A sheet of In3GaSe3S (+2.4% biaxial strain in its plane) was studied in revPBE+D3(BJ), where its E_vac − E_CBM equals 4.41 eV.
Within PBEsol+D3(BJ), a sheet of CdCl2 is found to have an E_vac − E_CBM of 3.83 eV.
Within HSE06 hybrid DFT, a two-dimensional structure of MgSnS₂ (remark: doubtful) is found to have an E_vac − E_CBM of 4.45 eV.
A two-dimensional structure of ordered SnSe₀.₅S₁.₅ (under an in-plane biaxial strain of +3%) was studied in DFT (PBE), where its E_vac − E_CBM equals 5.42 eV.